When a neutral nitrogen vacancy (VN) in Sc2AlN (C2/c) is calculated with r2SCAN, the change in net magnetic moment per vacancy is 0.00 μ_B.
When pyrochlore Ca2Ta2O7 is calculated with r2SCAN, of the electrons alone, at long wavelengths, the refractive index anisotropy (Δn) is 0.000 and the refr. index is 2.117.
When BaGd2O4 (Pnma) is calculated with r2SCAN, the net magnetic moment μ is 0.00 μB per atom.
When interstitial He in Na2SiO3 (Cmc21) is calculated with r2SCAN (remark: in a cell of 24 atoms), the interstitial helium binding energy is -0.58 eV and the relaxation volume of one He interstitial is 4.0 Å^3.
When NaLi2Al3Sb2Te2Br2 (Pmc21) is calculated with r2SCAN+rVV10, the net magnetic moment μ is 0.00 μB per atom.
We ran r2SCAN+rVV10 on rhombohedral GeSe and found that its enthalpy of formation is -0.19 eV/atom. Experiment gives GeSe (Pnma) a formation enthalpy of -50.3 kJ/mol (298.15 K).
We ran r2SCAN on Ba4Zn4Ge19 (R3) and found that its crystal density is 5.81 g/cc and its cohesive energy E_c is 3.57 eV/atom.
When Cu2RuBr5 (Cm) is calculated with revTPSS (remark: the magnetic order is undecided), the net magnetic moment μ is 0.09 μB per atom.
When Ho2MgGeO6 (Pmc21) is calculated with HSE06 (remark: 4f moments left out), the net magnetic moment μ is 0.00 μB per atom.
When CaSi2 (I41/amd) is calculated with r2SCAN, the modulus of rigidity is 44 GPa and the elastic modulus is 108 GPa.
We ran r2SCAN on K2Th2O5 (C2/m) and found that its surface energy weighted by Wulff facet area fractions is 0.53 J m⁻², its percentage of total facet area from the dominant form in the equilibrium morphology is 35 %, its flatness of the crystal's equilibrium form is 1.87, its elongation of the Wulff polyhedron is 1.04, its Wadell sphericity of the Wulff polyhedron is 0.83 and its 5 nm particle formation energy is -3.068 eV/atom.
When antisite silicon on the phosphorus sublattice (SiP) in chalcopyrite MgSiP2 (I-42d) is calculated with r2SCAN, against HSE06's band edges, the depth of the donor charge transition level from the CBM is 1.53 eV, the acceptor level above the VBM is 1.25 eV and the depth of the deepest CTL from the closest band edge is 0.75 eV.
When Y8Bi7Te9 (P-4m2) is calculated with r2SCAN+rVV10, the compression modulus is 63 GPa.
We ran RPBE on C49 TiSi2 (remark: −0.72 eV on another face) and found that its ΔE_O (RPBE) is -1.06 eV.
When NaLaHf2O6 (Pmn21) is calculated with DD-RSH-CAM with spin-orbit coupling, the calculated DD-RSH-CAM minimum direct gap minus fundamental gap is 0.00 eV.
When MgHfO3 (Pnma) is calculated with r2SCAN, the modulus of rigidity is 100 GPa and the elastic modulus is 253 GPa.
When B8 MgTe is calculated with the study of doping limits (r2SCAN, against HSE06's band edges), the E_pin(p-type) − E_VBM is -0.22 eV and the n-type doping limit below the CBM is -0.50 eV.
We ran HSE06, as a correction to r2SCAN+rVV10 on the InNHBr(010) surface (Pmn21) and found that its E_vac − E_VBM (HSE06) is 7.17 eV and its HSE06 electron affinity of the most stable surface is 4.56 eV.
When Ba2NiGe2 (C2/m) is calculated with r2SCAN, the enthalpy of formation is -0.48 eV/atom.
We ran r2SCAN+rVV10 on MgHgIn4Se8 (Pm) and found that its modulus of rigidity is 16 GPa and its elastic modulus is 42 GPa.
We ran r2SCAN on B20 FeGe (P213) and found that its average vacancy-set energy is 0.69 eV.
When TmAgSe2 (Pnma) is calculated with HSE06 (remark: 4f levels left out), the calculated minimum direct band gap is 2.67 eV.
We ran HSE06+D3 on BaS2 (P63/mmc) and found that its enthalpy of formation is -1.51 eV/atom.
We ran PBEsol on Tm6AgTe2 (P-62m) (remark: 4f moments left out) and found that its net magnetic moment μ is 0.00 μB per atom.
When LiInO2 (I41/amd) is calculated with PBEsol, the net magnetic moment μ is 0.00 μB per atom.
We ran the study of a defect (r2SCAN, against HSE06's band edges) on interstitial Au in Zn2SiO4-III (Pnma) and found that its defect formation energy E_f (E_F at midgap, most favorable chemical potentials) is 2.25 eV and its mid-gap formation enthalpy ΔH_f of the Au interstitial (Δμ_Au = 0 relative to the element) is 2.25 eV.
When Ta3Ru8Al3Sn2 (Pm-3m) is calculated with r2SCAN+rVV10, the modulus of rigidity is 138 GPa and the elastic modulus is 349 GPa.
When Ti3TaRu3Cu2 (I4mm) is calculated with r2SCAN, the volume is 14.3 Å³/atom.
When the KAgAl3(101) surface (I4mm) is calculated with r2SCAN, the E_surf is 0.64 J m⁻².
When Hf4Au2Zn (I4/mmm) is calculated with r2SCAN, the enthalpy of formation is -0.40 eV/atom.
We ran HSE06 on K2(NO2)(NO3) (P-1) and found that its calculated band gap is 4.42 eV.
We ran PBEsol+U+V (U and V by linear response) on Mo2O3 (R-3c) (element: Mo) and found that its maximum atomic moment m_max within PBEsol+U+V is 1.69 μ_B.